First-principles data

PBE run on Ge2HfO8Ti (Pm), +2.4% [010] uniaxial strain, lateral dimensions fixed (remark: doubtful) finished: CBM effective mass = 4.59 m_0